formula & space group & case & functional & energy of formation [eV] \\
\hline
Mn2Pt6B & Fm-3m & neutral Mn vacancy, Mn-rich & r2SCAN & 2.70 \\
MnNiAg2O4 & P2/m & neutral manganese vacancy, Mn-rich & r2SCAN+U & 7.84 \\
Al5CoFe4 & P4/mmm & neutral iron vacancy, Fe-rich & r2SCAN & 1.02 \\
Ir5Mg2B2As & P4/mbm & neutral magnesium vacancy, Mg-rich & r2SCAN & 2.28 \\
Ru2AlO6 & P4_2/mnm & neutral oxygen vacancy, O-rich & r2SCAN & 3.26 \\
3R-GaCuO2 & - & neutral oxygen vacancy, O-rich & r2SCAN & 5.00 \\
TiSrN2 & P4/nmm & neutral nitrogen vacancy, N-rich & r2SCAN & 2.94 \\
brannerite-type V2MnO6 & - & neutral oxygen vacancy, O-rich & r2SCAN+U & 3.07 \\
Rh3Ti4 & R-3 & neutral rhodium vacancy, Rh-rich & r2SCAN & 2.27 \\
CrY2SbO7 & Imma & neutral oxygen vacancy, O-rich & HSE06 & 3.76 \\
Ni4MgO6 & Cmcm & neutral oxygen vacancy, O-rich & r2SCAN & 2.32 \\
MgHgTe2 & I-42d & neutral Mg vacancy, Mg-rich & r2SCAN+rVV10 & 3.42 \\